crystal  symmetry  case  theory  average volume per atom [Å³ per atom]
InAsO2  R-3m  -  SevenNet-l3i5 (machine-learned potential)  16
barium yttrium tantalate  I4/m, tetragonal  -  PET-MAD-S 1.6 (machine-learned potential)  15
Nb3IrNi2  P4/mmm, tetragonal  -  SOGGA  14
Ba2Ag5YSe5S  Cm, monoclinic  -  DFT-r2SCAN  25
SrNbNO2  P4mm, tetragonal  -  AM05  14
MgZn3SSe3  Cm, monoclinic  -  DFT-HSE06  23
CuSbF6  R-3  -  DFT-PBEsol  16
CsLiSnCl6  P312, trigonal  -  r2SCAN+D3(BJ)  31
GaAl2As3  P3m1  +1.6% biaxial strain in the (11-20) plane  PET-OMat-S (machine-learned potential)  24
LiCd2AlSe4  I-4, tetragonal  P = 8 GPa  DFT-PBEsol  22
Au2InGaSe4  I-4, tetragonal  -  PET-OMat-S+D3(BJ) (machine-learned potential)  26
Ga3AlP4  P-4m2, tetragonal  -  BEEF-vdW  21
MgCd4S2Se3  R3m, rhombohedral  -  MS-PBEl  27
Ga5P2As2Sb  R3m  at 6 GPa  PET-OMat-S+D3(BJ) (machine-learned potential)  21
scandium orthoniobate  C2/m, monoclinic  (001) biaxial strain, ε = +2.4%  DFT-HSE06  14
PtCuSb2  P-3m1, trigonal  -  DFT (LDA)  19
Ag3Si  Cmmm, orthorhombic  -  DFT-PBEsol  16
V2Ru3Ir3  P-6m2, hexagonal  -  PET-MAD-S 1.6 (machine-learned potential)  14
AlB4N5  R3m  +0.5% biaxial strain in the (0001) plane  DFT-PBEsol  7
Sb2Se5  C2/c  -  DFT-r2SCAN  28
YNiHgGe2  I-4m2  +1.5% biaxial strain in the (001) plane  r2SCAN-L  19
Ru2Ni  P-3m1, trigonal  (0001) biaxial strain, ε = +0.8%  PET-OMat-S (machine-learned potential)  13
Rb3BiSe4  I-43m, cubic  -  DFT-PBEsol  35
ZrTe2  P21/m  -  PET-OMAD-S (machine-learned potential)  28
Sc2GaAl3N6  P3m1  -  DFT-PBEsol  9
Cd2Mg2SSe3  P3m1, trigonal  -  DFT (LDA)  25
Ti2WPd  P4/mmm, tetragonal  -  DFT (LDA)  15
TiNb2WN4  Pmm2, orthorhombic  -  rVV10  11
Li2CdPbO4  I-42m  -  DFT-r2SCAN  13
Ti4CuInN2  P-6m2  -  PET-OMat-S (machine-learned potential)  14
BaMgAu2Sn  F222, orthorhombic  -  DFT-r2SCAN  26
Al2Ga3N4P  Imm2, orthorhombic  -  rMS-RPBEl  13